rVV10 gives NbSb$_{13}$Te$_{21}$ (R3, no. 146) a computed largest E$_{g}$ near the Fermi energy of 0.208 eV and a computed energy gap between occupied and unoccupied states of 0.000 eV.